Calculated properties

With DFT (PBEsol), we obtain for Nb6CuAsP (P-6, #174) (+1.2% (0001) biaxial strain) an average volume per atom of 16.3 Å^3/atom.
With SCAN+rVV10, we obtain for Na2SnBr4 (Cmmm) an average volume per atom of 29.6 Å^3/atom.
Calculations on Hf3AuN (Pm-3m, #221) with rVV10 yield an average volume per atom of 17.4 Å^3/atom.
With hybrid DFT (HSE06), we obtain for LiCuZnHfS4 (P222, #16) ([010] axis strained uniaxially by +1%) an average volume per atom of 20.7 Å^3/atom.
With PET-MAD-S 1.6 (machine-learned potential), we obtain for Na2HgSnS2Te2 (Fmm2, #42) ([001] axis strained uniaxially by +0.5%) an average volume per atom of 32.5 Å^3/atom.
With PET-MAD-S 1.6 (machine-learned potential), we obtain for MoNiAg2Al6 (Amm2) (at 9 GPa) an average volume per atom of 14.1 Å^3/atom.
With rVV10, we obtain for C2Cl4N3Sb (Cmcm, #63) an average volume per atom of 20.5 Å^3/atom.
With DFT (PBEsol), we obtain for Co4Ni3 (I4/mmm, #139) an average volume per atom of 10.4 Å^3/atom.